Q: What does PBEsol on HSE06 geometries give for Zr on Hf's site next to Zr on Hf's site in HfO2 in Pca21 (charge -1, spin 1/2, about C1 symmetry, nucleus: Hf with 7 O at 2.04 to 2.27 Å, 3.52 Å from the atom with the most spin) (remark: hardly checked against measurements for such a metal; the electron may be partly the host's own; the isotropic part lacks core polarization)?
A: The isotropic hyperfine coupling constant of ¹⁷⁷Hf is 12.1 MHz and the dipolar ¹⁷⁷Hf hyperfine coupling constant T (A∥ = a_iso + 2T) is 0.39 MHz.